DFT results

* hydrogenated amorphous silicon carbide (SiC:H) with 42% H (modelled as Si40C44H60), reaction Si-C + NH3 → Si-NH2 + H-C of one molecule with one Si-C bond, at one 1.91 Å bond picked for a low transition state and for a low product, with the attacked Si bonded to 1 H and 3 C, and the leaving C to 1 H and 3 Si at angles of 101°, 103° and 131° to the bond, in the product: r²SCAN+rVV10 (remark: the glass is a bond-switching model) internuclear distance r between the attacked silicon and the leaving carbon 3.55 angstrom, Si–N distance (attacked atom to the molecule's N) 1.72 angstrom, N(molecule)–H(transferred) distance 2.63 angstrom, distance between the leaving-group carbon and the transferring hydrogen 1.09 angstrom
* Si36N22C28H54 model of a-SiCN:H at 39 at% H, reaction Si-C + NH3 → Si-NH2 + H-C of one molecule with one Si-C bond, at one 1.85 Å bond picked as typical, with the attacked Si bonded to 1 H, 1 N and 2 C, and the leaving C to 1 H and 3 Si at angles of 106°, 110° and 116° to the bond, in the product: r²SCAN+rVV10 (remark: the glass is a bond-switching model) internuclear distance r between the attacked silicon and the leaving carbon 2.88 angstrom, Si–N distance (attacked atom to the molecule's N) 1.71 angstrom, N(molecule)–H(transferred) distance 3.71 angstrom, distance between the leaving-group carbon and the transferring hydrogen 1.08 angstrom